{"compound": "monoclinic antimony triselenide (Sb2Se3)", "space_group": "C2/m", "system": "(201) slab, Se-terminated, with Se, Sb, Sb and Se beneath", "method": "r²SCAN+rVV10", "Δz of surface Se (positive away from the slab center) [Å]": 0.08}
{"compound": "monoclinic bismuth indate (BiInO3)", "space_group": "C2/c", "system": "(110) slab, terminated by half a plane of In, with O beneath", "method": "r2SCAN", "Δz of surface In (positive away from the slab center) [Å]": -0.57}
{"compound": "piemontite (Ca2MnAl2Si3O13H)", "system": "(001) slab, terminated by half a plane of Al, with CaO beneath", "method": "r²SCAN+U", "Δz of surface Al (positive away from the slab center) [Å]": -0.48}
{"compound": "(111)-oriented cubic zirconium dioxide surface", "system": "O-terminated, with Zr beneath", "method": "r2SCAN", "Δz of surface O (positive away from the slab center) [Å]": 0.01}
{"compound": "(112)-oriented tetragonal Ga4Sr surface", "space_group": "I4/mmm", "system": "Ga-terminated, with SrGa2 beneath", "method": "r2SCAN", "Δz of surface Ga (positive away from the slab center) [Å]": -0.13}
{"compound": "(10-11)-oriented hexagonal Hg3Er surface", "space_group": "P6_3/mmc", "system": "terminated by 2 Hg, with ErHg beneath", "method": "r2SCAN", "Δz of surface Hg (positive away from the slab center) [Å]": -0.04}
{"compound": "SmCu2In", "space_group": "Fm-3m", "system": "(110) surface, ending in SmCu2In over SmCu2In", "method": "r2SCAN", "Δz of surface Sm (positive away from the slab center) [Å]": 0.22, "Δz of surface Cu (positive away from the slab center) [Å]": -0.14, "Δz of surface In (positive away from the slab center) [Å]": -0.07}
{"compound": "HfZrO", "space_group": "P21/c", "system": "(100) surface, ending in Hf over O", "method": "r2SCAN", "Δz of surface Hf (positive away from the slab center) [Å]": -0.23}